DFT results

| Compound | Case | Theory | Interlayer gap d between layers 1 and 2 from the bottom, measured between facing atomic planes [Å] | Interlayer gap d between layers 2 and 3 from the bottom, measured between facing atomic planes [Å] | Interlayer gap d between layers 3 and 4 from the bottom, measured between facing atomic planes [Å] | Interlayer gap d between layers 4 and 5 from the bottom, measured between facing atomic planes [Å] |
|---|---|---|---|---|---|---|
| a 5-layer stack of BN in Ab Ca Ac Ca Ab stacking | sites lettered from the bottom, anions in capitals | r2SCAN+rVV10 | 3.275 | 3.269 | 3.269 | 3.275 |